{"compound": "monoclinic Cu4Zn8Sn", "space_group": "C2/m, monoclinic", "system": "neutral point defect Sn_Cu, 26-atom cell", "method": "HISS", "density of states within about 0.4 eV of the Fermi energy [states/eV per atom]": 0.252}
{"compound": "trigonal YCu2As2(11-20) slab", "space_group": "P-3m1, trigonal", "system": "6.0 Å film", "method": "DFT-r2SCAN", "surface energy per unit area [J/m^2]": 1.04}